Calculated properties

When PdGaRhO6 in P42nm is calculated with DFT (r2SCAN), the ratio of bulk to shear moduli (K/G) is 2.48, the longitudinal wave velocity is 7.27 km/s, the transverse sound velocity is 3.73 km/s, the mean sound speed is 4.17 km/s, the Debye temperature (Θ$_D$) is 570 K and the κ$_{min}$ is 1.7 W m-1 K-1.
We ran r²SCAN+rVV10 on the lanthanum gallium bromide La$_3$GaBr$_3$ in Pm$\bar{3}$m and found that its main component V$_{zz}$ of the EFG tensor at La is -17.6 ×10²¹ V/m², its La quadrupolar asymmetry parameter η$_Q$ is 0.00, its magnitude of e²qQ/h at the La site is 87.6 MHz, its highest pure quadrupole resonance frequency of lanthanum is 18.8 MHz, its main component V$_{zz}$ of the EFG tensor at Ga is 0.00 ×10²¹ V/m² and its main component V$_{zz}$ of the EFG tensor at Br is -5.84 ×10²¹ V/m².
When Rb2CuCl5 in I4mm is calculated with r²SCAN+rVV10, the ΔE$_f$ is -1.49 eV atom⁻¹.
When C$_{18}$H$_{16}$N$_2$O$_6$ in P$\bar{1}$ is calculated with r²SCAN+rVV10, the m*$_{DOS}$ (electrons) is 7.2 mₑ, the effective density of states in the conduction band at 300 K is 4.9e+20 cm^-3, the E$_{CB2}$ − E$_{CB1}$ is 0.94 eV, the effective mass of holes is 2.6 mₑ, the hole DOS effective mass is 5.0 mₑ and the hole effective density of states (Nv) at 300 K is 2.8e+20 cm^-3.
When intermetallic Co$_7$Pt$_3$ in C2/m is calculated with DFT (r2SCAN), the number of electrons in occupied 3d states per Co atom is 7.7, the occupied Co 3d band center relative to the Fermi level is -2.91 eV, the number of electrons in occupied 5d states per Pt atom is 9.1 and the occupied Pt 5d band center relative to the Fermi level is -4.06 eV.
We ran DFT (r2SCAN) on the lanthanum copper nitride La$_2$CuN$_2$ in I4/mmm and found that its nearest-neighbour bond length d(Cu–N) is 1.88 Å and its nearest-neighbour bond length d(La–N) is 2.38 Å.
When intermetallic MgPt in P4/mmm is calculated with DFT (r2SCAN), the computed energy gap including spin-orbit interaction is 0.00 eV.
We ran DFT (r2SCAN) on intermetallic LaY$_2$Ag in P4mm and found that its interstitial electron count per f.u. is 0.15.